First-principles data

With PBE, we obtain for monoclinic Sn3TlLiK4 (Cc, #9) a net magnetization of 0.00 Bohr magnetons per atom. Calculations on orthorhombic Fe2K3O4Cl (C222, #21) with PBE yield a net magnetization of 0.00 Bohr magnetons per atom. With r2SCAN+rVV10, we obtain for ZnWO4 (P2/c) a net magnetization of 0.00 Bohr magnetons per atom. Calculations on trigonal MgBaO2 (P3_121, #152) with r2SCAN+rVV10 yield a net magnetization of 0.00 Bohr magnetons per atom. With r²SCAN, we obtain for LiPt4Zn3 (P4/mmm) a net magnetization of 0.00 Bohr magnetons per atom. With r²SCAN, we obtain for tetragonal Co4La3Ge4 (I4/mmm, #139) a net magnetization of 0.00 Bohr magnetons per atom. With optB86b-vdW, we obtain for rhombohedral RbCaO3H3 (R3, #146) a net magnetization of 0.00 Bohr magnetons per atom. Calculations on orthorhombic NiYSrGe3 (Cmmm, #65) with r²SCAN yield a net magnetization of 0.00 Bohr magnetons per atom. Calculations on orthorhombic NiNbSi (Pnma, #62) with PBE yield a net magnetization of 0.00 Bohr magnetons per atom. Calculations on hexagonal BiBaK (P-62m, #189) with r²SCAN yield a net magnetization of 0.00 Bohr magnetons per atom. Calculations on rhombohedral Gd2CI (R-3m, #166) with r²SCAN yield a net magnetization of 3.69 Bohr magnetons per atom. Calculations on monoclinic Be2BrF3 (P2_1, #4) with r²SCAN yield a net magnetization of 0.00 Bohr magnetons per atom.